Calculated properties

[PBE] YbTlSSe in R3m (remark: doubtful): density of states within about 0.2 eV of the Fermi level = 0.648 states/eV per atom, mean Fermi velocity = 2.730 10⁵ m/s
[revPBE] CsCl-type AuY(110) slab, 7.6-Å-thick slab: density of states within about 0.2 eV of the Fermi level = 0.842 states/eV per atom
[PW91] tantalum diboride (TaB2), slab cut parallel to the (11-20) plane, ~9 Å thick, outermost Ta replaced by Mn: density of states within about 0.2 eV of the Fermi level = 0.278 states/eV per atom, spin polarisation near the Fermi level = 1.89 %, largest spin moment on one atom = 2.488 μB
[PBE] GeC3 in Imm2, (100) surface, 5.7 Å film: density of states within about 0.2 eV of the Fermi level = 0.184 states/eV per atom
[PW91] ordered W0.25Mo0.75(010) slab in Cmmm, 8.9-Å-thick slab (remark: doubtful): density of states within about 0.2 eV of the Fermi level = 0.994 states/eV per atom
[rev-vdW-DF2] FeB-type TiSi in Pnma, (100) surface, 9.8 Å film: density of states within about 0.2 eV of the Fermi level = 0.572 states/eV per atom
[PBE] palladium ditelluride (PdTe2) in P-3m1, (10-10) facet, 10.6-Å-thick slab (remark: doubtful): density of states within about 0.2 eV of the Fermi level = 0.312 states/eV per atom
[PBE] titanium tantalum silicide (TiTaSi4) in Amm2: density of states within about 0.2 eV of the Fermi level = 0.434 states/eV per atom
[r2SCAN] VMoN2 in P-3m1: density of states within about 0.2 eV of the Fermi level = 0.484 states/eV per atom, mean Fermi velocity = 4.846 10⁵ m/s
[rev-vdW-DF2] intermetallic LiHg3(0001) slab in P63/mmc, 9.4-Å-thick slab: density of states within about 0.2 eV of the Fermi level = 0.330 states/eV per atom
[r2SCAN] Zn2C in P42/mnm, (001) surface, 8.2 Å film: density of states within about 0.2 eV of the Fermi level = 0.205 states/eV per atom
[WC] aluminum (Al), slab cut parallel to the (001) plane, ca. 10 Å thick: density of states within about 0.2 eV of the Fermi level = 0.476 states/eV per atom
[PBEsol] palladium nickel silicide (PdNiSi) in P3m1, (11-20) facet, 7.9-Å-thick slab: density of states within about 0.2 eV of the Fermi level = 0.587 states/eV per atom
[LDA] intermetallic RuCuAl4 in R-3m: density of states within about 0.2 eV of the Fermi level = 0.368 states/eV per atom
[PW91] L12 Pt3Pd(111) slab, 11.4-Å-thick slab: density of states within about 0.2 eV of the Fermi level = 1.998 states/eV per atom
[r2SCAN] ordered Zn0.5Cd0.5O, slab cut parallel to the (110) plane, approx. thickness: 9 Å, orientation: {100} (parent cubic basis), substitution: Mn for outermost Cd: density of states within about 0.2 eV of the Fermi level = 0.051 states/eV per atom, spin polarisation near the Fermi level = 66.15 %, largest spin moment on one atom = 4.093 μB
[PBE] intermetallic NaScPd2 in P4/mmm: density of states within about 0.2 eV of the Fermi level = 0.356 states/eV per atom, mean Fermi velocity = 5.527 10⁵ m/s, shear modulus (Hill average) = 21.97 GPa, Young's modulus (Hill average) = 57.44 GPa, elastic constant C11 = 76.01 GPa, elastic constant C12 = 43.36 GPa
[PBE] alpha-zirconium(11-20) slab in P63/mmc, 8.1-Å-thick slab: density of states within about 0.2 eV of the Fermi level = 1.102 states/eV per atom
[PBE] intermetallic PtNiAl3, slab cut parallel to the (11-20) plane, ~8 Å thick, outermost Al replaced by Ru: density of states within about 0.2 eV of the Fermi level = 0.775 states/eV per atom, spin polarisation near the Fermi level = -0.11 %, largest spin moment on one atom = 0.159 μB
[vdW-DF-cx] NiAl3 in R-3m, (11-20) surface, 5.6 Å film: density of states within about 0.2 eV of the Fermi level = 0.467 states/eV per atom
[PBE] intermetallic ZnSnBi2(11-20) slab in R3m, 9.4-Å-thick slab (remark: doubtful): density of states within about 0.2 eV of the Fermi level = 0.161 states/eV per atom
[PBE+rVV10L] dinickel boride (Ni2B) in I4/mcm, (101) facet, 4.9-Å-thick slab (remark: doubtful): density of states within about 0.2 eV of the Fermi level = 0.549 states/eV per atom
[PBEsol] intermetallic ThPb, slab cut parallel to the (11-20) plane, ~9 Å thick, outermost Pb replaced by In: density of states within about 0.2 eV of the Fermi level = 1.134 states/eV per atom
[r2SCAN] anti-CdCl2-type diyttrium carbide(11-20) slab, 10.7-Å-thick slab: density of states within about 0.2 eV of the Fermi level = 0.816 states/eV per atom